LiFeP2O7 (P21) was studied in PBE+U, where its magnetic moment equals 0.5 μB/atom.